Computed values

compound & system & method & remark & log10 reaction rate (s⁻¹ per free site, from gas, 1 Torr, 25 °C) & log10 reaction rate (s⁻¹ per free site, from gas, 1 Torr, 250 °C) & log10 reaction rate (s⁻¹ per free site, from gas, 1 Torr, 600 °C) & log₁₀ of the surface reaction rate constant k (s⁻¹) from the adsorbed state at 25 °C & log₁₀ of the surface reaction rate constant k (s⁻¹) from the adsorbed state at 250 °C & log₁₀ of the surface reaction rate constant k (s⁻¹) from the adsorbed state at 600 °C \\
\hline
α-cristobalite SiO$_2$(101) slab terminated by 4.9 single Si–OH groups per nm² of surface & etch step (*O)SiCl3 + HCl(g) → *OH + SiCl4(g) (HCl breaking the last Si-O back bond; once the site has reacted with 2 HCl), simulation cell of 1.63 nm² & transition-state theory on HSE06-D3(BJ)//r2SCAN+rVV10 with a CCSD(T) cluster correction & r2SCAN+rVV10 missed its lab check on barriers & -26.4 & -14.2 & -7.6 & -24.3 & -8.8 & -0.6 \\